Computed values

Crystal, Space group, Theory, 450 nm reflectance [%], 550 nm reflectance [%], 633 nm reflectance [%], 650 nm reflectance [%]
ZnAu2Mg5, "Pbam, #55", DFT-r2SCAN, 79, 80, 82, 82
TiHfP2, "P-3m1, #164", DFT-r2SCAN, 44, 47, 54, 55
AlZn4Ba5, "P4/mmm, #123", DFT-r2SCAN, 65, 62, 55, 55
Sn2Al3La3, "Cmcm, #63", DFT-r2SCAN, 49, 47, 47, 48
AlAu6Cu, "I4/mmm, #139", DFT-r2SCAN, 50, 65, 82, 84
body-centered tetragonal indium metal, -, DFT-r2SCAN, 90, 88, 90, 90
ZnPt2RhSc4, "R-3m, #166", DFT-r2SCAN, 27, 39, 53, 56
ThCr2Si2-type Rh2SrAs2, -, DFT-r2SCAN, 39, 42, 46, 46
ZnPdMg, "Imma, #74", DFT-r2SCAN, 57, 68, 69, 69
Cu15Ga4Si, P4/mmm, DFT-r2SCAN, 61, 69, 70, 71
Cu7As, "Pmmn, #59", r2SCAN+rVV10, 58, 68, 72, 73
Ni2Zr2As3, "C2/m, #12", DFT-r2SCAN, 45, 47, 49, 49
AlInLa, "P-6m2, #187", DFT-r2SCAN, 45, 44, 47, 47
SnGaSr2As, "P21/m, #11", r2SCAN+rVV10, 39, 38, 39, 40
IrRhFeW, "I-4m2, #119", DFT-r2SCAN, 58, 60, 58, 58
PtPd3La2P4, "P-4m2, #115", DFT-r2SCAN, 42, 43, 43, 43
RuFe3Zr2, "P63/mmc, #194", DFT-r2SCAN, 57, 58, 61, 61
GaAg4Mg3, "R-3m, #166", DFT-r2SCAN, 75, 63, 62, 61
Ga4Ir2Ba3, "C2/m, #12", DFT-r2SCAN, 47, 45, 45, 45
InZnPt2Ba, "I-4m2, #119", DFT-r2SCAN, 46, 43, 54, 56
InAgIrLa2, "P21/m, #11", DFT-r2SCAN, 47, 51, 50, 50
SnNiSrAs, "Cmcm, #63", DFT-r2SCAN, 42, 50, 48, 48
HfRh, Pnma, DFT-r2SCAN, 49, 47, 49, 50
α-Be17Ti2, -, DFT-r2SCAN, 48, 50, 52, 53